{"compound": "gas-phase dissociative electron attachment e⁻ + n-C3F7OCF=CF2 → n-C3F7 + CF2CFO⁻", "system": "parent molecule: perfluoro(propyl vinyl ether)", "method": "ωB97M-V//ωB97X-D3(BJ)", "remark": "not checked against measurements", "0 K thermochemical threshold energy [eV]": 0.14}
{"compound": "one N atom replacing one O atom in a-Ga2O3", "system": "averaged over sites", "method": "HSE06 (relaxed in HSE06)", "remark": "a learned potential made the glass; not checked against measurements, and a related check on crystals missed; the RPA puts such levels lower in energy", "E_CBM - E(+/-) [eV]": 1.59}
{"compound": "additional O atom in a-Ru50Ta50", "system": "in one cell, at the highest saddle of the easiest endless path, with nearby atoms Ta 2.00, Ta 2.04, Ru 2.10 Å away, without zero-point energy", "method": "DFT-r2SCAN", "remark": "not checked against measurements; for H in metallic glasses such barriers are mostly above the measured ones; a learned potential made the glass", "permeation activation energy EP per atom relative to O2 gas in its triplet state [eV]": -1.73, "activation barrier for diffusion [eV]": 1.75}
{"compound": "Ce-alloyed polar Pca2₁ HfO2 with Ce on 18.8% of cation sites", "system": "at zero stress, one Hf26Ce6O64 SQS realization, spatially uniform switching, roles of polar and spacer layers exchanged", "method": "DFT-r2SCAN", "remark": "not checked against measurements", "relative energy of the reversed state (initial state = 0, dopants not redistributed) [meV per formula unit]": 1.2, "Ps along c (ΔP/2) [μC cm⁻²]": 44.0}
{"compound": "CH3C(CH2)O(a) → CH3CO(a) + CH2(a) on the molybdenum (110) surface", "method": "harmonic transition-state theory on r2SCAN+rVV10//rev-vdW-DF2", "remark": "the same calculation in rev-vdW-DF2 missed its lab check on barriers", "log10 of the forward rate constant in s⁻¹ at 200 °C": 6.1, "log10 of the forward rate constant in s⁻¹ at 300 °C": 7.3, "log10 of the forward rate constant in s⁻¹ at 400 °C": 8.2, "log10(k_rev/s⁻¹) at 300 °C, per site at unit coverages": 2.3}
{"compound": "the reaction Al(C2H5)2Cl* → Al(C2H5)2* + Cl* on Al/Rh-terminated RhAl(110)", "method": "r2SCAN+rVV10//rev-vdW-DF2", "remark": "the same calculation in rev-vdW-DF2 missed its lab check", "reaction barrier measured from the adsorbed reactant [eV]": 0.32, "apparent activation barrier, referenced to the gas-phase reactant [eV]": -1.74}
{"compound": "zinc-blende ZnS(110), with one H2S for each top Zn, a third of them split into SH and H", "system": "O atom (in ClMoO2; bonded to Mo; accepting an H bond from S; one of 2 alike) of the adsorbed product of the step S-H* + MoO2Cl2 → S-MoO2Cl* + HCl, surface coverage 0.82 nm⁻²", "method": "r2SCAN ΔSCF on r2SCAN+rVV10 geometries", "remark": "not checked against measurements; the surface is metastable, as it has a lower form; the product may have lower forms; less sure, as electrons probably drifted into a level that the hole pulls down", "O 1s XPS chemical shift referenced to the O atom bonded to Mo in the free MoO2Cl2 molecule [eV]": -2.83, "final-state effect on the O 1s core-electron binding energy shift from O bonded to Mo in gaseous MoO2Cl2 [eV]": -1.72}
{"compound": "Si-terminated bare CoSi2(111) surface (outermost trilayer Si-Co-Si)", "system": "C atom (bonded to 3 H and S) of intact adsorbed MeSH, surface coverage 0.91 nm⁻²", "method": "PBEsol ΔSCF on r2SCAN+rVV10 geometries", "remark": "not checked against measurements", "core-level C 1s binding-energy shift (relative to C bonded to 3 H and S in gaseous MeSH, after adding the adsorbate-free surface's work function) [eV]": -1.63}
{"compound": "gas-phase reaction MoO2Br2 + SiH3NHSiH3 → MoO(N(SiH3)2)(OH)Br2", "system": "second reactant: a molecular model of an imide bridge; surface modeled: silicon nitride", "method": "r2SCAN-D4//ωB97X-D3(BJ)", "remark": "not checked against measurements", "enthalpy change of the reaction at 298 K [kJ/mol]": 5.4}
{"compound": "a-InZnO (In:Zn = 1:2)", "system": "O atom (bonded to 2 In and 2 Zn; 3.30 Å from the defect) at interstitial H (charge -1; as H on metal; nearest metals Zn at 1.6 Å, In at 1.9 Å, Zn at 2.7 Å, Zn at 2.8 Å and Zn at 2.8 Å)", "method": "LAK on r2SCAN geometries", "remark": "such values missed their lab check; a learned potential made the glass; the structure isn't a minimum in HSE06; usually not the lowest form at this charge", "electric quadrupole coupling constant C_Q of the O-17 nucleus [MHz]": 2.68}
{"compound": "polar orthorhombic (Pca21) HfO2 with W on 12.5% of the cation sites and compensating vacancies on 6.25% of the cation sites", "system": "stress-free, one quasi-random Hf26W4O64 cell, uniform polarization reversal with the polar and spacer layers swapping roles", "method": "DFT-PBEsol", "remark": "not checked against measurements", "polarization switching barrier [meV per formula unit]": 32.6, "relative energy of the reversed state (initial state = 0, dopants not redistributed) [meV per formula unit]": 2.8, "Ps along c (ΔP/2) [μC cm⁻²]": 43.5}
{"compound": "gaseous Si(vinyl)2", "system": "name: divinylsilicon", "method": "ωB97X-D3(BJ)", "ZPE [eV]": 2.314}
{"compound": "CH2 adsorbed on the clean α-Al2O3(0001) surface", "system": "undissociated, 0.73 molecules/nm²", "method": "HSE06-D3//r2SCAN+rVV10", "remark": "not checked against measurements", "electronic adsorption energy ΔE_ads, exothermic negative [eV]": -2.95}
{"compound": "bare AlN(10-10)", "system": "Cl atom (bonded to Al, and to Al of the surface; one of 2 alike) of intact adsorbed AlCl3, coverage 1.08 per nm²", "method": "r2SCAN ΔSCF on r2SCAN+rVV10 geometries", "remark": "not checked against measurements; at best metastable, as a reacted form is lower", "Cl 2p3/2 XPS chemical shift referenced to the Cl atom bonded to Al in the free AlCl3 molecule [eV]": -2.12, "initial-state contribution to the Cl 2p3/2 core-level shift relative to Cl bonded to Al in gas-phase AlCl3 [eV]": -0.46, "final-state effect on the Cl 2p3/2 core-electron binding energy shift from Cl bonded to Al in gaseous AlCl3 [eV]": -1.66}
{"compound": "gaseous SnCl3(NMe2)", "system": "name: trichloro(dimethylamido)tin", "method": "ωB97X-D3(BJ)", "Sn Hirshfeld charge [e]": 0.58, "algebraically smallest Hirshfeld charge of an individual chlorine atom [e]": -0.18, "maximum Hirshfeld atomic charge q_max(Cl) [e]": -0.16, "partial charge of the N(CH₃)₂ ligand by Hirshfeld partitioning [e]": -0.07}
{"compound": "TS2 for cleavage of the Si–N bond of Si(NH2)3–N(SiH3)2 (silicon nitride cluster model) by aqueous H3PO4", "system": "3 further explicit waters, etchant at 1 mol/L, associative path; at this point: 2 H transfers", "method": "B3LYP-D4/C-PCM", "Si–N_LG distance (LG: leaving group) [angstrom]": 1.761, "magnitude of the imaginary frequency ν‡ [cm⁻¹]": 615}
{"compound": "gas-phase reaction CH2C(NH2)NH2 → CHCNH2 + NH3", "method": "r2SCAN+rVV10//PBE0-D3(BJ)", "remark": "not checked against measurements", "reaction enthalpy ΔrH at T = 298 K [kJ/mol]": 180.0}
{"compound": "distorted cubic TaN(100) without adsorbates", "system": "C atom (bonded to 3 H and Si; one of 4 alike) of intact adsorbed SiMe3(NHSiMe3), surface coverage 0.65 nm⁻²", "method": "r2SCAN on r2SCAN+rVV10 geometries", "remark": "the thin slab distorts; the surface is metastable, as it has a lower form; at best metastable, as a reacted form is lower; the hole is probably overscreened in this small cell", "atoms-in-molecules (AIM) charge on C with the core vacancy present and its charge counted [e]": -1.45, "screening electrons gained by the adsorbate with the core hole (Bader count, which overstates charge transfer)": 0.59}
{"compound": "one Al atom on substrate-free monolayer 1H-MoS2 with an isolated O_S point defect in the top S sublayer", "method": "HSE06+rVV10 on r2SCAN+rVV10 geometries", "remark": "not checked against measurements", "through-sheet diffusion barrier from above, starting at the landing site [eV]": 3.90, "penetration barrier from below, relative to the landing site [eV]": 3.13}
{"compound": "gaseous di-sec-butylamine (HNsBu2)", "system": "C atom (bonded to 3 H and C; the 2nd highest in binding energy of 3 such), molecule in vacuo", "method": "r2SCAN on r2SCAN+rVV10 geometries", "ground-state QTAIM charge of C [e]": -0.07, "atoms-in-molecules (AIM) charge on C with the core vacancy present and its charge counted [e]": -1.11}
{"compound": "the gas-phase reaction Ru(cod)(CO)3 → Ru(CO)3 + cod", "system": "cod: 1,5-cyclooctadiene", "method": "a collision-limit estimate on r2SCAN-D4//PBE0-D3(BJ)", "remark": "not checked against measurements", "log10 k∞ (s⁻¹), upper bound, 200 °C": -6.6, "log10 k∞ (s⁻¹), upper bound, 300 °C": -1.9, "log10 k∞ (s⁻¹), upper bound, 400 °C": 1.4}
{"compound": "non-crystalline In–Ga–Zn oxide with [In]:[Ga]:[Zn] = 1:4:1", "system": "In atom (neighbours O at 2.10, 2.13, 2.14, 2.15 and 2.18 Å; nearest metal Ga at 2.98 Å; 7.6 Å from the defect) at an O vacancy holding one H (charge 0; as H on metal; the missing O was bonded to 1 In, 1 Ga and 2 Zn; nearest metals Zn at 1.7 Å, Zn at 1.9 Å, Ga at 2.2 Å, In at 2.4 Å and Ga at 3.5 Å)", "method": "LAK on r2SCAN geometries", "remark": "a learned potential made the glass; this form is never the stable one in HSE06", "local s spin magnetization inside the PAW sphere [electrons]": 0.002, "l = 1 projected spin population in the atom's PAW augmentation sphere [electrons]": 0.001, "d spin density integrated over the atom's PAW sphere [electrons]": 0.001}
{"compound": "YCu2Si2", "space_group": "I4/mmm", "system": "r2SCAN structure", "method": "HSE06 + Boltzmann transport with a constant mean free path", "remark": "not checked against measurements", "transverse Lorentz-force magnetoresistance Δρ/ρ (mean over three axes, B × MFP = 100 T nm) [%]": 0.77, "transverse Lorentz-force magnetoresistance Δρ/ρ (mean over three axes, B × MFP = 1000 T nm) [%]": 23, "orbital contribution to the longitudinal magnetoresistance at Bλ = 100 T nm, averaged over x, y and z [%]": 0.61, "orbital contribution to the longitudinal magnetoresistance at Bλ = 1000 T nm, averaged over x, y and z [%]": 19}
{"compound": "cuprostibite (dicopper antimonide)", "method": "LAK", "remark": "not checked against measurements", "resistivity–mean free path product for transport along a, constant-λ approximation [×10⁻¹⁶ Ω m²]": 10.6, "ρ₀λ product along c (constant mean free path approximation) [×10⁻¹⁶ Ω m²]": 15.2, "direction-averaged ρ₀λ product (constant mean free path approximation) [×10⁻¹⁶ Ω m²]": 11.8}
{"compound": "reaction Si2Cl6(a) → SiCl2SiCl3(a) + Cl(a) on PtSi(011), Si termination, b < a < c axis convention", "method": "r2SCAN+rVV10//rev-vdW-DF2", "remark": "not checked against measurements", "reaction energy relative to isolated adsorbed species, without coadsorbate interactions [eV]": -1.79}
{"compound": "C", "space_group": "Fd-3m", "system": "N on C's site next to a vacancy of C, charge -1, spin 1, about C3v symmetry, nucleus: C with 4 C at 1.54 to 1.56 Å, 2.45 Å from the atom with the most spin, mean of 6 alike", "method": "PBEsol on HSE06 geometries", "isotropic ¹³C hyperfine coupling constant [MHz]": 14.2, "dipolar ¹³C hyperfine coupling constant T (A∥ = a_iso + 2T) [MHz]": 1.89, "net spin within the atom's Voronoi cell [electrons]": 0.030}
{"compound": "gas-phase dissociation SnCl2(SMe2) → SnCl2 + Me2S", "method": "r2SCAN-D4//ωB97X-D3(BJ)", "remark": "not checked against measurements", "ΔE_diss(0 K) [eV]": 0.91}
{"compound": "In2O3 in the amorphous phase", "system": "In atom (bonded to 4 O; to 5 O without the defect; 2.53 Å from the defect) at an O vacancy (charge +2; the missing O was bonded to 4 In; nearest metals In at 2.5 Å, In at 2.6 Å, In at 2.6 Å, In at 2.8 Å and In at 3.3 Å)", "method": "DFT-r2SCAN", "remark": "such values missed their lab check, which had only other elements; a learned potential made the glass; the sign means little, as η is near 1", "quadrupole coupling constant C_Q of ¹¹⁵In [MHz]": 239, "EFG asymmetry parameter η": 0.98}
{"compound": "InGaZnO4 in the amorphous phase", "system": "O atom (bonded to 2 In and 2 Zn; 3.04 Å from the defect) at an O vacancy holding one H (charge +1; as H on metal; the missing O was bonded to 1 In and 2 Ga; nearest metals Ga at 1.9 Å, Ga at 2.1 Å, In at 2.3 Å, Zn at 2.8 Å and Zn at 3.1 Å)", "method": "DFT-r2SCAN", "remark": "such values missed their lab check; a learned potential made the glass; includes a lasting rearrangement of the glass", "electric quadrupole coupling constant C_Q of the O-17 nucleus [MHz]": 1.58, "EFG asymmetry parameter η": 0.37}
{"compound": "acetylacetone (enol) adsorbed on fluorinated rutile SnO2(110), with 4.7 terminal F and 4.7 bridging F per nm²", "system": "undissociated, 0.78 molecules/nm²", "method": "r2SCAN+rVV10", "total Bader charge summed over the adsorbate atoms, net of nuclear charge [e]": 0.20, "adsorption-induced vacuum level shift [eV]": -1.82}
{"compound": "initially clean Al(111) after adsorption of 7.3 S atoms per nm²", "system": "removal of one surface atom as Al(g), 0.83 nm² slab cell", "method": "RPBE//r2SCAN+rVV10", "remark": "not checked against measurements; a rebuilt layer, which a real surface needn't reach; an upper bound", "energy cost of removal at the easiest site found, with any ligands abstracted from the surface [eV]": 3.30}
{"compound": "copper", "space_group": "Fm-3m", "system": "Ag_Cu-V_Cu associate, in the energetically most favorable arrangement on its migration route", "method": "DFT-r2SCAN", "remark": "the same calculation in PBEsol missed its lab check", "lowest eigenvalue of the elastic dipole tensor (positive for lattice expansion) [eV]": 0.6, "middle principal value of the elastic dipole tensor Pij (positive = expands the crystal) [eV]": 2.6, "highest principal component of the elastic dipole tensor, P_max (positive for expansion of the host) [eV]": 3.1}